DFT results

[r2SCAN meta-GGA] BiPt₃O₄ (space group Pm3̄n): bulk modulus K = 203 GPa
[r2SCAN meta-GGA] SrNi₅ (space group P6/mmm): bulk modulus K = 126 GPa